DFT results

At the PBE level, a sheet of MnBi2Te4 shows a valence band maximum below the vacuum level of 4.63 eV.

According to PW91+SOC, a sheet of Zn2PI (remark: doubtful) has a valence band maximum below the vacuum level of 4.39 eV.

According to HSEsol, a sheet of BN has a valence band maximum below the vacuum level of 6.68 eV.

According to PBEsol+SOC, a two-dimensional crystal of SnSSe (remark: doubtful) has a valence band maximum below the vacuum level of 6.26 eV.

At the LDA level, a two-dimensional crystal of zirconium disulphide (ZrS₂) (uniaxial Δa/a0 = -0.75%, with a the shortest lattice vector) shows a valence band maximum below the vacuum level of 6.44 eV.

According to PBE0@PBE, a sheet of Sb2Ge3O9 (+0.5% uniaxial strain in its plane, at right angles to a shortest lattice vector) has a valence band maximum below the vacuum level of 7.75 eV.

According to HSE06, a two-dimensional crystal of Sb₄S₃SeTe₂ (uniaxial Δa/a0 = +1%, with a the shortest lattice vector) (remark: doubtful) has a valence band maximum below the vacuum level of 5.49 eV.

According to PW91, a two-dimensional crystal of WMoS₄ has a valence band maximum below the vacuum level of 5.57 eV.

According to PBE, a two-dimensional crystal of AlGa₂Sb₃Se₉ (remark: doubtful) has a valence band maximum below the vacuum level of 5.58 eV.

At the r²SCAN level, a sheet of SnS shows a valence band maximum below the vacuum level of 4.99 eV.

According to HSE06@PBE, a two-dimensional crystal of SnBiSbTe₄ has a valence band maximum below the vacuum level of 5.13 eV.

According to PBEsol+SOC, a two-dimensional crystal of SnGeSe₂ (strained +1% along both in-plane axes) (remark: doubtful) has a valence band maximum below the vacuum level of 4.66 eV.

According to PBEsol+U, a two-dimensional crystal of vanadia (V₂O₅) (strained -0.75% along both in-plane axes) has a valence band maximum below the vacuum level of 8.81 eV.

At the rev-vdW-DF2 level, a two-dimensional crystal of GST-124 (GeSb₂Te₄) shows a valence band maximum below the vacuum level of 5.11 eV.

At the LDA level, a two-dimensional crystal of SnSb₂Te₄ shows a valence band maximum below the vacuum level of 4.98 eV.

According to HSEsol, a sheet of Cu2MoS4 has a valence band maximum below the vacuum level of 6.52 eV.

At the PBEsol level, a sheet of ZrSSe (-1.6% biaxial strain in its plane) shows a valence band maximum below the vacuum level of 5.61 eV.

According to HSE06+D3(BJ), a sheet of BiTeCl (+0.8% uniaxial strain along a shortest lattice vector) (remark: doubtful) has a valence band maximum below the vacuum level of 6.37 eV.

At the PBEsol level, a two-dimensional crystal of MnSb₂F₁₂ (+1.5% in-plane uniaxial strain perpendicular to the shortest lattice vector) shows a valence band maximum below the vacuum level of 7.92 eV.

At the RPBE level, a two-dimensional crystal of HgGeTe₂ (strained -1.2% along both in-plane axes) (remark: doubtful) shows a valence band maximum below the vacuum level of 5.13 eV.

At the r²SCAN level, a two-dimensional crystal of PtSeTe (remark: doubtful) shows a valence band maximum below the vacuum level of 5.90 eV.

According to HSE06@PBE, a two-dimensional crystal of W₂MoS₄Se₂ (remark: doubtful) has a valence band maximum below the vacuum level of 6.00 eV.

At the PW91 level, a two-dimensional crystal of lead monoselenide (PbSe) shows a valence band maximum below the vacuum level of 4.58 eV.

At the PBEsol level, a two-dimensional crystal of CdSn₃O₄ (+2% in-plane uniaxial strain perpendicular to the shortest lattice vector) (remark: doubtful) shows a valence band maximum below the vacuum level of 4.51 eV.